Calculated properties

Task: estimate the r2SCAN result for KRaBiTeO6 (space group P4/nmm, #129).
Answer: electric field gradient (EFG) V_zz at bismuth nuclei -4.44 ×10²¹ V/m², EFG asymmetry parameter η at the Bi site 0.00, modulus of the bismuth nuclear quadrupole coupling e²Qq/h 45.3 MHz, frequency of the uppermost Bi NQR line 7.55 MHz, electric field gradient (EFG) V_zz at tellurium nuclei 0.40 ×10²¹ V/m² and EFG asymmetry parameter η at the Te site 0.00

Task: estimate the r2SCAN result for intermetallic Ba6RhAgAu2 (space group R3, #146).
Answer: electric field gradient (EFG) V_zz at rhodium nuclei -0.24 ×10²¹ V/m², EFG asymmetry parameter η at the Rh site 0.00, electric field gradient (EFG) V_zz at silver nuclei -1.44 ×10²¹ V/m² and EFG asymmetry parameter η at the Ag site 0.00

Q: What does r2SCAN give for the hafnium molybdenum arsenide HfMoAs4 (space group Cm, #8)?
A: The electric field gradient (EFG) V_zz at hafnium nuclei is -8.05 ×10²¹ V/m², the EFG asymmetry parameter η at the Hf site is 0.24, the modulus of the hafnium nuclear quadrupole coupling e²Qq/h is 656 MHz, the frequency of the uppermost Hf NQR line is 140 MHz, the electric field gradient (EFG) V_zz at molybdenum nuclei is -7.52 ×10²¹ V/m² and the EFG asymmetry parameter η at the Mo site is 0.74.

Task: estimate the r2SCAN result for intermetallic YSc2Rh3 (space group P4/mmm, #123).
Answer: electric field gradient (EFG) V_zz at yttrium nuclei -3.53 ×10²¹ V/m², EFG asymmetry parameter η at the Y site 0.00, electric field gradient (EFG) V_zz at scandium nuclei -0.17 ×10²¹ V/m², EFG asymmetry parameter η at the Sc site 0.00, modulus of the scandium nuclear quadrupole coupling e²Qq/h 0.918 MHz and frequency of the uppermost Sc NQR line 0.197 MHz

Task: estimate the r²SCAN+rVV10 result for intermetallic SrCuBi2 (space group I4/mmm, #139).
Answer: electric field gradient (EFG) V_zz at strontium nuclei -0.09 ×10²¹ V/m², EFG asymmetry parameter η at the Sr site 0.00, modulus of the strontium nuclear quadrupole coupling e²Qq/h 0.659 MHz, frequency of the uppermost Sr NQR line 0.110 MHz, electric field gradient (EFG) V_zz at copper nuclei -0.07 ×10²¹ V/m² and EFG asymmetry parameter η at the Cu site 0.00

Q: What does r2SCAN give for LiSr2Al(CN2)4 (space group C2/c)?
A: The electric field gradient (EFG) V_zz at lithium nuclei is 0.095 ×10²¹ V/m², the EFG asymmetry parameter η at the Li site is 0.13, the modulus of the lithium nuclear quadrupole coupling e²Qq/h is 0.092 MHz, the frequency of the uppermost Li NQR line is 0.046 MHz, the electric field gradient (EFG) V_zz at aluminum nuclei is 0.53 ×10²¹ V/m² and the EFG asymmetry parameter η at the Al site is 0.95.

Q: What does r2SCAN give for the hafnium rhodium silicide Hf3RhSi3 (space group Cmcm, #63)?
A: The electric field gradient (EFG) V_zz at rhodium nuclei is 5.05 ×10²¹ V/m² and the EFG asymmetry parameter η at the Rh site is 0.62.

Q: What does r2SCAN give for the hafnium titanium niobium oxide Hf2TiNbO (space group P4/mmm, #123)?
A: The electric field gradient (EFG) V_zz at hafnium nuclei is 11.9 ×10²¹ V/m², the EFG asymmetry parameter η at the Hf site is 0.01, the modulus of the hafnium nuclear quadrupole coupling e²Qq/h is 971 MHz, the frequency of the uppermost Hf NQR line is 208 MHz, the electric field gradient (EFG) V_zz at titanium nuclei is -1.23 ×10²¹ V/m² and the EFG asymmetry parameter η at the Ti site is 0.00.

Task: estimate the r²SCAN+U result for Rb3CaMn2F9 (space group P-3m1).
Answer: electric field gradient (EFG) V_zz at calcium nuclei -0.27 ×10²¹ V/m², EFG asymmetry parameter η at the Ca site 0.00, modulus of the calcium nuclear quadrupole coupling e²Qq/h 0.266 MHz, frequency of the uppermost Ca NQR line 0.057 MHz, electric field gradient (EFG) V_zz at manganese nuclei 0.112 ×10²¹ V/m² and EFG asymmetry parameter η at the Mn site 0.00

Q: What does r²SCAN+U give for K2Cr(CO3)(PO4) (space group P2_1/m, #11)?
A: The electric field gradient (EFG) V_zz at potassium nuclei is 1.56 ×10²¹ V/m², the EFG asymmetry parameter η at the K site is 0.58, the modulus of the potassium nuclear quadrupole coupling e²Qq/h is 2.27 MHz, the frequency of the uppermost K NQR line is 1.20 MHz, the electric field gradient (EFG) V_zz at chromium nuclei is 2.62 ×10²¹ V/m² and the EFG asymmetry parameter η at the Cr site is 0.39.

Q: What does r2SCAN give for Au6InSn (space group I4/mmm)?
A: The electric field gradient (EFG) V_zz at indium nuclei is -10.6 ×10²¹ V/m², the EFG asymmetry parameter η at the In site is 0.00, the modulus of the indium nuclear quadrupole coupling e²Qq/h is 197 MHz, the frequency of the uppermost In NQR line is 32.9 MHz, the electric field gradient (EFG) V_zz at tin nuclei is -13.8 ×10²¹ V/m² and the EFG asymmetry parameter η at the Sn site is 0.00.

Task: estimate the r²SCAN+rVV10 result for the barium cadmium chloride Ba2CdCl6 (space group P2_1/c, #14).
Answer: electric field gradient (EFG) V_zz at barium nuclei 4.07 ×10²¹ V/m², EFG asymmetry parameter η at the Ba site 0.77, modulus of the barium nuclear quadrupole coupling e²Qq/h 23.2 MHz, frequency of the uppermost Ba NQR line 12.7 MHz, electric field gradient (EFG) V_zz at cadmium nuclei 4.94 ×10²¹ V/m² and EFG asymmetry parameter η at the Cd site 0.82

Q: What does r²SCAN+rVV10 give for Sr3Zn2Bi4 (space group C2/m)?
A: The electric field gradient (EFG) V_zz at zinc nuclei is 1.52 ×10²¹ V/m², the EFG asymmetry parameter η at the Zn site is 0.13, the modulus of the zinc nuclear quadrupole coupling e²Qq/h is 4.48 MHz and the frequency of the uppermost Zn NQR line is 1.34 MHz.

Q: What does r²SCAN+rVV10 give for C15H17ClN2 (space group P-1, #2)?
A: The electric field gradient (EFG) V_zz at chlorine nuclei is 34.0 ×10²¹ V/m², the EFG asymmetry parameter η at the Cl site is 0.03, the modulus of the chlorine nuclear quadrupole coupling e²Qq/h is 67.2 MHz and the frequency of the uppermost Cl NQR line is 33.6 MHz.

Task: estimate the r²SCAN+rVV10 result for K2MgGeTe4 (space group I-42m).
Answer: electric field gradient (EFG) V_zz at potassium nuclei 1.73 ×10²¹ V/m², EFG asymmetry parameter η at the K site 0.42, modulus of the potassium nuclear quadrupole coupling e²Qq/h 2.52 MHz, frequency of the uppermost K NQR line 1.30 MHz, electric field gradient (EFG) V_zz at magnesium nuclei -0.63 ×10²¹ V/m² and EFG asymmetry parameter η at the Mg site 0.00

Task: estimate the r²SCAN+rVV10 result for the thallium zinc bromide Tl2ZnBr4 (space group P2_1/m, #11).
Answer: electric field gradient (EFG) V_zz at zinc nuclei -0.73 ×10²¹ V/m², EFG asymmetry parameter η at the Zn site 0.35, modulus of the zinc nuclear quadrupole coupling e²Qq/h 2.15 MHz and frequency of the uppermost Zn NQR line 0.631 MHz

Q: What does r²SCAN+rVV10 give for Sn2TeSe3 (space group Pm)?
A: The electric field gradient (EFG) V_zz at tellurium nuclei is 5.34 ×10²¹ V/m² and the EFG asymmetry parameter η at the Te site is 0.37.

Q: What does r2SCAN give for NaCaF3 (space group Pnma)?
A: The electric field gradient (EFG) V_zz at sodium nuclei is -1.09 ×10²¹ V/m², the EFG asymmetry parameter η at the Na site is 0.09, the modulus of the sodium nuclear quadrupole coupling e²Qq/h is 2.73 MHz, the frequency of the uppermost Na NQR line is 1.37 MHz, the electric field gradient (EFG) V_zz at calcium nuclei is 1.71 ×10²¹ V/m² and the EFG asymmetry parameter η at the Ca site is 0.20.

Task: estimate the r²SCAN+rVV10 result for the sodium copper indium telluride NaCuIn2Te4 (space group I-4, #82).
Answer: electric field gradient (EFG) V_zz at sodium nuclei -0.062 ×10²¹ V/m², EFG asymmetry parameter η at the Na site 0.00, modulus of the sodium nuclear quadrupole coupling e²Qq/h 0.155 MHz, frequency of the uppermost Na NQR line 0.078 MHz, electric field gradient (EFG) V_zz at copper nuclei 1.24 ×10²¹ V/m² and EFG asymmetry parameter η at the Cu site 0.00

Task: estimate the r2SCAN result for MgMn2Ni9 (space group P4/mmm).
Answer: electric field gradient (EFG) V_zz at magnesium nuclei 0.07 ×10²¹ V/m², EFG asymmetry parameter η at the Mg site 0.00, modulus of the magnesium nuclear quadrupole coupling e²Qq/h 0.341 MHz, frequency of the uppermost Mg NQR line 0.102 MHz, electric field gradient (EFG) V_zz at manganese nuclei -0.22 ×10²¹ V/m² and EFG asymmetry parameter η at the Mn site 0.00

Task: estimate the r2SCAN result for the titanium zinc nitride Ti2ZnN (space group Cmcm, #63).
Answer: electric field gradient (EFG) V_zz at zinc nuclei 4.64 ×10²¹ V/m², EFG asymmetry parameter η at the Zn site 0.10, modulus of the zinc nuclear quadrupole coupling e²Qq/h 13.7 MHz, frequency of the uppermost Zn NQR line 4.10 MHz, electric field gradient (EFG) V_zz at nitrogen nuclei -0.35 ×10²¹ V/m² and EFG asymmetry parameter η at the N site 0.49

Task: estimate the r2SCAN result for the strontium indium aluminum oxide Sr3InAlO6 (space group R-3c, #167).
Answer: electric field gradient (EFG) V_zz at oxygen nuclei 3.57 ×10²¹ V/m², EFG asymmetry parameter η at the O site 0.72, modulus of the oxygen nuclear quadrupole coupling e²Qq/h 2.21 MHz and frequency of the uppermost O NQR line 0.612 MHz

Task: estimate the r2SCAN result for intermetallic SrCaAg4In2 (space group R-3m, #166).
Answer: electric field gradient (EFG) V_zz at strontium nuclei -2.08 ×10²¹ V/m², EFG asymmetry parameter η at the Sr site 0.00, modulus of the strontium nuclear quadrupole coupling e²Qq/h 15.3 MHz, frequency of the uppermost Sr NQR line 2.55 MHz, electric field gradient (EFG) V_zz at calcium nuclei -0.82 ×10²¹ V/m² and EFG asymmetry parameter η at the Ca site 0.00

Task: estimate the r2SCAN result for intermetallic Zr3RhIr2Ga3 (space group P-62m, #189).
Answer: electric field gradient (EFG) V_zz at gallium nuclei 3.41 ×10²¹ V/m², EFG asymmetry parameter η at the Ga site 0.13, modulus of the gallium nuclear quadrupole coupling e²Qq/h 14.1 MHz and frequency of the uppermost Ga NQR line 7.07 MHz